Calculated properties

Q: What does r²SCAN+rVV10 give for AgZn3ScSe5 (space group No. 156)?
A: The energy of formation is -0.98 eV per atom.